Calculated properties

rutile GeO2, N-N pair (NO–NO), charge -1, spin 1/2, about C1 symmetry, nucleus: Ge with 5 O at 1.89 to 1.90 Å and 1 N at 1.92 Å, 1.92 Å from the atom with the most spin; DD-PBE0 on HSE06 geometries (remark: the isotropic part lacks core polarization); isotropic ⁷³Ge hyperfine coupling a: 15.6 MHz; axial ⁷³Ge hyperfine coupling b (A∥ = a + 2b): 0.43 MHz
(101) surface of α-cristobalite SiO2 with 4.9 Q³ silanols/nm², band of the O-H stretch of OH bonded to Si (one mode per cell) at the reacting site after the step O-H* + SiMe3(OMe) → O-SiMe2(OMe)* + CH4, 1.6 nm² cell; PBEsol (remark: not checked against measurements; the product may have lower forms); infrared intensity (per cell, field normal to the surface): 0.5 km/mol
pristine Cu2O(111), Br atom (bonded to Cu of the surface) of reacted HBr (split into Br (on Cu) and H (on O)), coverage 0.81 per nm²; r2SCAN+rVV10 (remark: another termination may be more stable; the surface is metastable, as it has a lower form; includes a rearrangement of the slab; other products may be lower); bond length Br-Cu (to the surface): 2.23 Å; height above the adsorbate-free surface's top heavy atom: 1.5 Å
diamond (C), substitutional Pt (PtC), charge -1, spin 3/2, about Td symmetry, nucleus: C with 4 C at 1.49 to 1.56 Å, 2.59 Å from the atom with the most spin, mean of 12 alike; r2SCAN on HSE06 geometries (remark: in a test radical the isotropic part was over 25% off the all-electron value); isotropic ¹³C hyperfine coupling a: -1.82 MHz; axial ¹³C hyperfine coupling b (A∥ = a + 2b): 0.44 MHz
short-circuited W(110)/wurtzite Al0.67Sc0.33N(0001)/W(110) capacitor, 10 cation planes thick, ordered alloy with zigzag chains of the rarer cation, bcc W strained to fit the film, abrupt single-domain model, planes counted from the interface that the polarization points away from; r2SCAN+rVV10 (remark: not checked against measurements); mean cation Bader charge in cation plane 1: 2.18 e; mean cation Bader charge in cation plane 2: 2.22 e; mean cation Bader charge in cation plane 3: 2.23 e; mean cation Bader charge in cation plane 4: 2.22 e; mean cation Bader charge in cation plane 5: 2.23 e; mean cation Bader charge in cation plane 6: 2.23 e
zinc-blende BP, Au atom occupying a B lattice site (AuB); G0W0 from r2SCAN + r2SCAN relaxation energies (remark: spin-orbit coupling matters here, and is left out; less sure for a partly filled d or f shell; not converged with the cell's size; not checked against measurements); transition level above valence band (+1/0): 0.69 eV; transition level above valence band (0/-1): 1.27 eV
reaction AlH3(N(CH3)3)* → AlH2(N(CH3)3)* + H* on Al/Cu-terminated η2-CuAl(001) (axes b < c < a); harmonic transition-state theory on optB88-vdW//rev-vdW-DF2 (remark: the same calculation in rev-vdW-DF2 missed its lab check on barriers); log10 of the forward rate constant in s⁻¹ (200 °C): 6.6; log10 of the forward rate constant in s⁻¹ (300 °C): 7.8; log10 of the forward rate constant in s⁻¹ (400 °C): 8.7; log10 of the backward rate constant in s⁻¹ (300 °C, per site at unit coverages): 9.0; log10 of the reaction probability per collision from the gas (300 °C): 0.0
the reaction Ir(hfac)(CO)2* → Ir(CO)2* + hfac* on Ir(111) precovered with 5.6 CO per nm², 1.61 nm² cell, hfac: hexafluoroacetylacetonate; r2SCAN+rVV10//rev-vdW-DF2 (remark: the same calculation in rev-vdW-DF2 missed its lab check on clean surfaces' barriers; DFT didn't follow the whole path); activation barrier from the adsorbed reactant: 0.57 eV; energy of the transition state relative to the gas-phase reactant: -1.83 eV
hydroxylated α-Al2O3(0001) surface with 15.3 nm⁻² of bridging OH, reaction O-H* + Al(iPr)3 → O-Al(iPr)2* + C3H8 (first ligand exchange), 1.37 nm² cell; HSE06-D3(BJ)//r2SCAN+rVV10 (remark: r2SCAN+rVV10 missed its lab check on barriers; the saddle covers only part of the step); activation barrier (from the adsorbed state): 0.81 eV; transition-state energy (relative to the separated reactants): -0.91 eV; reverse barrier (from the adsorbed products): 2.43 eV; overall barrier (largest rise from any state to a later one, desorption included): 0.81 eV
H2 on PtSi(011) (axes b < a < c), Si termination, precovered with 12.7 Pt per nm², 1.58 nm² cell; rev-vdW-DF2 (remark: the surface itself rearranges; the layer rearranges into a lower form than its reference; it may split as it lands; the layer is metastable); shortest bond from adsorbate H to surface Pt: 1.74 Å; H-H bond length within the adsorbate: 0.91 Å
unpassivated Si(111) surface in the 2×2 adatom–rest-atom structure, Al atom (in CH3AlCl; bonded to C and Cl, and to 2 Si of the surface) of reacted AlMe2Cl (split into CH3AlCl (on Si) and CH3 (on Si)), coverage 0.65 per nm²; PBEsol ΔSCF on r2SCAN+rVV10 geometries (remark: its lab check passed, but had no case like this; the real surface's full reconstruction is left out; its calibration, in a metal, may not carry over; other products may be lower); core-level Al 2p3/2 binding energy (from the vacuum level of the adsorbate-free surface, calibrated to one measured line): 78.16 eV
Ni atom inserted into amorphous Ga2O3, mean over cells' lowest sites; HSE06 on r2SCAN geometries (remark: not checked against measurements; a learned potential made the glass); transition level above valence band (+3/+2): 0.35 eV